Calculated properties

Q: What does MACE-MPA-0 (machine-learned potential) give for rhombohedral Ca2CN2O (R-3m, No. 166)?
A: The lowest optical phonon frequency at Γ (imaginary shown as negative) is 118.5 cm^-1.

Task: estimate the CHGNet 0.3.0 (machine-learned potential) result for Rb2CsKAg4S4 (C2/m) (+1% biaxial strain in the (100) plane).
Answer: lowest optical phonon frequency at Γ (imaginary shown as negative) 29.57 cm^-1

Task: estimate the PBEsol result for orthorhombic BiPO4 (Cmcm, No. 63).
Answer: E_form -2.01 eV atom⁻¹
When BiPO4 (monoclinic, P21/c) is measured, the formation enthalpy is -1173 kJ/mol.

Task: estimate the HSE06 result for orthorhombic Zr2AuGa (Cmmm, No. 65).
Answer: polycrystalline shear wave velocity 2.306 km/s and elastic-constant Debye temperature TD 287.3 K

Q: What does PET-OMat-S (machine-learned potential) give for orthorhombic Mg2Hg2S3Te (Cmmm, No. 65)?
A: The lowest optical phonon frequency at Γ (imaginary shown as negative) is -64.45 cm^-1.

Task: estimate the PET-OMat-S (machine-learned potential) result for alpha-Sn ((110) in-plane biaxial strain of +1%).
Answer: lowest optical phonon frequency at Γ (imaginary shown as negative) 173.6 cm^-1

Task: estimate the PBEsol result for CdZn5S6 (R3m) (remark: without LO-TO splitting).
Answer: ω_max(Γ) 345 cm^-1

Q: What does r2SCAN give for monoclinic Ca4Pd4LiZn (C2/m, No. 12)?
A: The ⟨dNN⟩ (Li site, 4-fold coordination) is 2.639 angstrom.